[LC-ωPBE-D3(BJ)/SMD//B3LYP-D4] aqueous germanium–germanium bond oxidation in the Ge(OH)3–GeH3 cluster model of Ge with ClO⁻ as the oxidant, extra explicit H2O: 3, etchant: 1 mol/L, path: alternative to lowest found, mechanism: multistep oxidation (remark: this method missed its lab check; only the oxidant's O transfer was searched, and its Cl transfer may be much faster; ωB97M-V's barriers for Ge and SiGe are far above those from measured etch rates): Δ‡G at 25 °C (greatest increase from the reactants or any preceding local minimum) = 110.1 kJ mol⁻¹